Formula & Space group & Case & Functional & Calculated E$_{g}$ [eV] \\
\hline
LaRuCoAs$_{2}$ & I-4m2 & in the unit cell of SrRuCoAs$_{2}$ & BEEF-vdW & 0.00 \\